Simulation summary

Ag2CuSbTe4 (space group I-42m), +1% uniaxial strain along [100] by PBEsol → density of states within about 0.2 eV of the Fermi level 0.445 states/eV per atom, energy relative to the unstrained cell 0.216 meV/atom, uniaxial stress, positive in tension 0.236 GPa
Ag4PdCa (space group F-43m) by PBEsol → density of states within about 0.2 eV of the Fermi level 0.260 states/eV per atom
MnCuYGe2 (space group I-4m2) by N12 → density of states within about 0.2 eV of the Fermi level 0.598 states/eV per atom, spin polarisation near the Fermi level -14.60 %, largest spin moment on one atom 2.589 μB
W3Cr5 (space group P4/mmm) by HSE06 → density of states within about 0.2 eV of the Fermi level 0.425 states/eV per atom
Al3Ir4Hf (space group P4/mmm) by LDA → density of states within about 0.2 eV of the Fermi level 0.233 states/eV per atom
AuCo3Ca2 (space group R-3m), +1% biaxial strain parallel to (10-10) by PBEsol → density of states within about 0.2 eV of the Fermi level 0.819 states/eV per atom, spin polarisation near the Fermi level -56.39 %, largest spin moment on one atom 1.428 μB, energy relative to the unstrained cell 1.631 meV/atom, mean in-plane stress, positive in tension 1.613 GPa
RhScGe (space group P-62m) by r2SCAN+rVV10 → density of states within about 0.2 eV of the Fermi level 0.357 states/eV per atom
ordered W0.625Mo0.375 (space group Im-3m), same cell size and shape as Ta5Mo3 by r2SCAN+rVV10 → density of states within about 0.2 eV of the Fermi level 0.459 states/eV per atom
Pt5AgTa2 (space group P4/mmm) by PBEsol → density of states within about 0.2 eV of the Fermi level 0.402 states/eV per atom, shear modulus (Hill average) 111.9 GPa, Young's modulus (Hill average) 295.5 GPa, elastic constant C11 363.6 GPa, elastic constant C12 239.7 GPa, elastic constant C13 214.7 GPa
ordered Sn0.375Ge0.625 (space group Amm2) by mBEEF → density of states within about 0.2 eV of the Fermi level 0.050 states/eV per atom
Hf2C (space group P42/mnm) by MVS → density of states within about 0.2 eV of the Fermi level 0.444 states/eV per atom
Ca2AgGa (space group Fm-3m) by LDA → density of states within about 0.2 eV of the Fermi level 0.667 states/eV per atom, mean Fermi velocity 6.148 10⁵ m/s
ordered ZrSb0.5P0.5 (space group P63/mmc) by PBEsol → density of states within about 0.2 eV of the Fermi level 0.242 states/eV per atom
GaTa2 (space group P63/mmc) by HSE06 → density of states within about 0.2 eV of the Fermi level 0.504 states/eV per atom
FeNi7 (space group Fm-3m) by OFR2 → density of states within about 0.2 eV of the Fermi level 1.077 states/eV per atom, spin polarisation near the Fermi level -71.87 %, largest spin moment on one atom 2.914 μB
PbHgAg2S2Se2 (space group Fmm2) by optB88-vdW → density of states within about 0.2 eV of the Fermi level 0.204 states/eV per atom
Al2GaIrSc3Ge2 (space group Amm2) by LDA → density of states within about 0.2 eV of the Fermi level 0.278 states/eV per atom
AuLa2Ge (space group Amm2) by rMS-RPBEl → density of states within about 0.2 eV of the Fermi level 0.779 states/eV per atom, mean Fermi velocity 2.617 10⁵ m/s
full-Heusler Co2MnSi by LAK → density of states within about 0.2 eV of the Fermi level 0.268 states/eV per atom, mean Fermi velocity 6.006 10⁵ m/s, spin polarisation near the Fermi level 89.50 %, largest spin moment on one atom 3.208 μB; vs experimental value: ordered moment 3.57 μB (Heusler, for Mn)
trigonal BaSi2 (space group P-3m1) by rMS-RPBEl → density of states within about 0.2 eV of the Fermi level 0.271 states/eV per atom, mean Fermi velocity 5.628 10⁵ m/s
SiTe2 (space group Ibam), pressure: 6 GPa by r2SCAN+D3(BJ) → density of states within about 0.2 eV of the Fermi level 0.183 states/eV per atom
Si3C (space group Pmn21), -1% biaxial strain parallel to (100) by GFN1-xTB (tight binding) → density of states within about 0.2 eV of the Fermi level 0.038 states/eV per atom, energy relative to the unstrained cell 2.572 meV/atom, mean in-plane stress, positive in tension -2.692 GPa
AgPtPd2 (space group P4/mmm) by PBEsol → density of states within about 0.2 eV of the Fermi level 1.458 states/eV per atom, mean Fermi velocity 2.556 10⁵ m/s, shear modulus (Hill average) 58.46 GPa, Young's modulus (Hill average) 159.4 GPa, elastic constant C11 314.5 GPa, elastic constant C12 109.2 GPa
ZnAuPd (space group Cm), -2.25% biaxial strain parallel to (001) by HSEsol → density of states within about 0.2 eV of the Fermi level 0.197 states/eV per atom, energy relative to the unstrained cell 11.73 meV/atom, mean in-plane stress, positive in tension -5.527 GPa
AlB2Sb3 (space group P3m1) by PBEsol → density of states within about 0.2 eV of the Fermi level 0.153 states/eV per atom
LuCoIrGe2 (space group I-4m2), -0.75% biaxial strain in the (001) plane by rev-vdW-DF2 → density of states within about 0.2 eV of the Fermi level 0.415 states/eV per atom, energy relative to the unstrained cell 1.369 meV/atom, mean in-plane stress, positive in tension -1.906 GPa
AlAgNiZr (space group P-6m2) by PBEsol → density of states within about 0.2 eV of the Fermi level 0.571 states/eV per atom, shear modulus (Hill average) 61.32 GPa, Young's modulus (Hill average) 160.7 GPa, elastic constant C11 223.6 GPa, elastic constant C12 110.5 GPa, elastic constant C13 85.05 GPa
Hf2Ag (space group I4/mmm) by AM05 → density of states within about 0.2 eV of the Fermi level 0.417 states/eV per atom, mean Fermi velocity 4.693 10⁵ m/s
GaAuYMg (space group F-43m), +2% axial strain along [110] at fixed cross-section by r2SCAN+SOC (remark: doubtful) → density of states within about 0.2 eV of the Fermi level 0.325 states/eV per atom
Sn2GePb5 (space group Cmm2), +2% biaxial strain parallel to (001) by r2SCAN → density of states within about 0.2 eV of the Fermi level 0.204 states/eV per atom, energy relative to the unstrained cell 3.640 meV/atom, mean in-plane stress, positive in tension 0.761 GPa
AlIn3NSb3 (space group Amm2), +3% shear deformation between [010] and [001] by HSE06 → density of states within about 0.2 eV of the Fermi level 0.151 states/eV per atom, energy relative to the unstrained cell 2.468 meV/atom, shear stress 0.906 GPa
CoLuSi (space group P4/nmm) by HISS → density of states within about 0.2 eV of the Fermi level 0.264 states/eV per atom